DFT results

Crystal	Symmetry	Method	Result
NaAu3	P3m1	r²SCAN	formation energy -0.24 eV/atom
MnLuGe	Pnma	r²SCAN	ρ_calc 8.96 g/cc; energy relative to competing phases -25 meV atom⁻¹; atomisation energy per atom 4.48 eV/atom; N(E_F) 0.66 per eV per atom